Computed values

Q: What does ωB97M-V/SMD//B3LYP-D4 give for Ge–Si bond cleavage in Ge(SiH3)(OH)2-SiH3 (SiGe cluster model) by HO2⁻ in aqueous solution with the anion's O–O bond left intact (3 extra explicit H2O, [etchant] = 1 M, associative pathway) (remark: this method missed its lab check; no saddle was found, so a constrained structure stands in for it)?
A: The electronic energy of the first transition state relative to the separated reactants (Ge-O forms) is -33.3 kJ/mol.

Task: estimate the r2SCAN+rVV10 result for the band of the bend of OH bonded to two Al (mixed with the rock of CH3 bonded to Si; the 2nd highest in wavenumber of 3 such; 2 modes per cell) at the reacting site after the step O-H* + SiMe3Cl → O-SiMe3* + HCl on hydroxylated α-Al2O3(0001), with 15.3 bridging OH per nm² (1.4 nm² cell) (remark: such values missed their lab check in r2SCAN+rVV10; the product may have lower forms).
Answer: harmonic wavenumber of the band's lowest mode 844 cm-1, harmonic wavenumber of the band's highest mode 868 cm-1, harmonic wavenumber (as seen by a field normal to the surface) 868 cm-1 and harmonic wavenumber (as seen by a field parallel to the surface) 853 cm-1

Task: estimate the PBEsol + non-self-consistent spin-orbit coupling on rescaled r2SCAN geometries result for an isolated 0.73 nm thick (111) slab of Mo in Im-3m, cubic (number of atomic layers N = 8).
Answer: density of states at the Fermi level 0.948 states/(eV atom)

Task: estimate the PBE0-D3(BJ)/SMD//B3LYP-D4 with 12 explicit outer waters result for the reaction of [Ni(H2O)6]²⁺ with C3H3N2⁻ in water to give [Ni(C3H4N2)(OH)(H2O)4]⁺ and H2O (ligand, in any protonation state: pyrazole) (remark: the same calculation in ωB97M-V/SMD missed its lab check; the method's mean absolute error on like measurements is 2.2 log units).
Answer: log10 of the binding constant at 25 °C 10.4

Task: estimate the rev-vdW-DF2//r2SCAN+rVV10 result for the reaction 1/2 S2(g) → S(surface) on initially unpassivated iridium (111) surface with sulfur adsorbed to an areal density of 5.2 atoms/nm² (simulation cell with a 0.76 nm² cross-section parallel to the surface) (remark: r2SCAN+rVV10 missed its lab check).
Answer: mean reaction energy (from zero up to this coverage) -3.00 eV and mean reaction energy (from 3.9 per nm² up to this coverage) -2.91 eV

Q: What does r2SCAN ΔSCF on r2SCAN+rVV10 geometries give for an O atom (bonded to C and Si of the surface; accepting an H bond from O) of reacted atomic O (turned into CH3O (with CH3 from the slab, on Si)) on α-cristobalite SiO2(101) surface with 2.4 OSi(CH3)3 and 2.4 OH groups per nm² (θ = 0.61 nm⁻²) (remark: not checked against measurements; one of several forms of this termination; other products may be lower)?
A: The core-level O 1s binding-energy shift (relative to O bonded to 2 H in gaseous H2O) is -2.53 eV, the initial-state part of the O 1s shift (relative to O bonded to 2 H in gaseous H2O) is 0.12 eV and the final-state (screening) part of the O 1s shift (relative to O bonded to 2 H in gaseous H2O) is -2.65 eV.

Q: What does rev-vdW-DF2 give for Rh(cyclo-C(CH2)CHCHCHCH)* → Rh* + cyclo-C(CH2)CHCHCHCH* on Rh(211) (remark: this method puts whole depositions too far uphill)?
A: The reaction energy (each species adsorbed separately) is 0.16 eV.

Task: estimate the HSE06 on r2SCAN geometries result for a Zn atom (neighbours O at 1.93, 1.97 and 1.99 Å; nearest metal Ga at 2.96 Å; 1.99 Å from the defect) at an O vacancy (charge +1; the missing O was bonded to 2 Ga and 1 Zn; nearest metals Ga at 1.9 Å, Zn at 2.0 Å, Ga at 2.2 Å, Ga at 3.2 Å and Ga at 3.5 Å) in amorphous GaZnO_x (Ga/Zn = 2/1) (remark: a learned potential made the glass; this form is never the stable one in HSE06).
Answer: net s spin on the atom (in its PAW sphere) 0.011 electrons, net p spin on the atom (in its PAW sphere) 0.018 electrons and net d spin on the atom (in its PAW sphere) 0.011 electrons

Task: estimate the LAK on r2SCAN geometries result for an O atom (bonded to 3 In and 1 Ga; 3.27 Å from the defect) at interstitial H (charge -1; as H on metal; nearest metals In at 1.9 Å, In at 1.9 Å, Ga at 2.7 Å, Zn at 3.0 Å and Zn at 3.0 Å) in amorphous InGaZnO_x (In/Ga/Zn molar ratio 3/1/1) (remark: such values missed their lab check; a learned potential made the glass; usually not the lowest form at this charge; includes a lasting rearrangement of the glass; the sign means little, as η is near 1).
Answer: quadrupole coupling C_Q of ¹⁷O 2.33 MHz

Task: estimate the r2SCAN-D4//ωB97X-D3(BJ) result for the gas-phase dissociative ionization e⁻ + OiPr → MeCHO⁺ + CH3 + 2 e⁻ (parent molecule: isopropoxyl radical) (remark: not checked against measurements).
Answer: thermochemical threshold energy at 0 K 10.13 eV

Task: estimate the scalar-relativistic CCSD(T) result for the carbon–arsenic neutral-atom pair in isolation (pair energy minus the sum of the isolated-atom energies, lowest state found) (remark: not checked against measurements).
Answer: interaction energy (1.5 Å apart) -3.353 eV

Task: estimate the DFT-PBEsol result for randomly placed interstitial H atoms in CuAl2 in I4/mcm (11.9 per 100 lattice sites).
Answer: root-mean-square displacement of the atoms from their lattice sites 0.17 Å, largest principal strain against the perfect crystal at equal volume (in any cell, uncertain by up to 2 points) 2.2 % and mean number of Al neighbors of an interstitial 2

Q: What does r2SCAN-D4/SMD//B3LYP-D4 with 12 explicit outer waters give for [In(H2O)6]^3+ + C4H2O4^2- = [In(C4H3O4)(OH)(H2O)4]^+ + H2O (aqueous) (ligand, in any protonation state: maleate) (remark: the same calculation in ωB97M-V/SMD missed its lab check; the method's mean absolute error on like measurements is 1.9 log units)?
A: The log10 of the binding constant at 25 °C is 6.0.

Q: What does HSE06-D3//r2SCAN+rVV10 give for acetic acid adsorbed on Si(100)-(2×1), with one H on each dimer atom (non-dissociative adsorption, θ = 0.85 nm⁻²) (remark: not checked against measurements; at best metastable, as a reacted form is lower in r2SCAN+rVV10)?
A: The adsorption energy (negative if bound) is -0.36 eV.

Task: estimate the ωB97X-D3(BJ) result for gas-phase ligand exchange between MoOCl4 and Zn(C2H5)2 to form MoO(C2H5)Cl3 and Zn(C2H5)Cl.
Answer: reaction entropy at 298 K and 1 bar -1.5 J/(mol K) and zero-point contribution to the reaction enthalpy 4.3 kJ/mol

Task: estimate the DFT (LDA) result for a 5-layer stack of WS2 in AbA CaC BcB CbC BcB stacking (stacking listed bottom to top, anions in uppercase) (remark: not checked against measurements; the LDA lacks long-range dispersion).
Answer: interlayer binding energy (per interface) 12.38 meV/Å²

Q: What does ωB97M-V//ωB97X-D3(BJ) give for gaseous Si(vinyl)Cl2 (name: dichloro(vinyl)silicon)?
A: The Si 3p share of the orbital emptied by vertical ionization is 42 %, the Cl 3p share of the orbital emptied by vertical ionization is 21 %, the Si 3s share of the orbital emptied by vertical ionization is 18 %, the C 2p share of the orbital emptied by vertical ionization is 12 %, the share of the orbital emptied by vertical ionization that lies outside the free atoms' occupied shells is 4 % and the root-mean-square radius of the orbital emptied by vertical ionization is 1.9 Å.

Q: What does r2SCAN+rVV10//rev-vdW-DF2 give for the reaction H2O* + I* → HI* + OH* on the Ni(111) surface (remark: not checked against measurements)?
A: The reaction energy (each species adsorbed separately) is 1.52 eV.

Q: What does ωB97X-D3(BJ) give for gaseous HfH(vinyl)3⁻ (doublet, rearranged, anion of: hydridotrivinylhafnium)?
A: The zero-point energy is 3.404 eV.

Q: What does PBE0-D3(BJ)//ωB97X-D3(BJ) give for gas-phase ligand exchange between IrCl3 and Si2H6 to form IrHCl2 and SiH3SiH2Cl (remark: not checked against measurements; strong spin-orbit coupling is left out)?
A: The reaction enthalpy at 298 K is -107.0 kJ/mol.

Q: What does DFT-r2SCAN give for Hf0.5Zr0.5O2 (polar orthorhombic Pca2₁) doped with Sr on 6.25% of the cation sublattice and charge-balanced by vacancies on 3.12% of O sites ((111) film, +2% biaxial strain, one Hf15Zr15Sr2O62 SQS) (remark: not checked against measurements; the polar phase is strongly distorted)?
A: The mean optical permittivity is 4.73.

Task: estimate the a collision-limit estimate on ωB97M(2)//PBE0-D3(BJ) result for the gas-phase reaction In(SiMe3)3 → In(SiMe3)2 + SiMe3 (remark: not checked against measurements).
Answer: log10 of an upper bound on the high-pressure rate constant in s⁻¹ (200 °C) -8.9, log10 of an upper bound on the high-pressure rate constant in s⁻¹ (300 °C) -3.9 and log10 of an upper bound on the high-pressure rate constant in s⁻¹ (400 °C) -0.4

Q: What does DFT-r2SCAN give for an O atom (bonded to 3 In and 1 Zn; 3.91 Å from the defect) at interstitial H (charge -1; as H on metal; nearest metals Zn at 1.8 Å, In at 1.8 Å, Ga at 2.3 Å, Zn at 2.6 Å and In at 3.5 Å) in amorphous InGaZnO_x (In/Ga/Zn molar ratio 3/1/2) (remark: not checked against measurements; a learned potential made the glass; usually not the lowest form at this charge; without the cell's charged background, about 0.2 eV higher per unit of positive charge; with the core hole its sign may differ)?
A: The initial-state O 1s binding-energy shift (relative to its element's mean in the defect-free film) is 0.21 eV and the initial-state O 1s binding-energy shift (relative to the same atom without the defect) is 0.01 eV.

Q: What does PBE0-D3(BJ)//ωB97X-D3(BJ) give for gaseous CHBr (name: bromomethylene) (remark: not checked against measurements)?
A: The anion vertical detachment energy is 1.88 eV.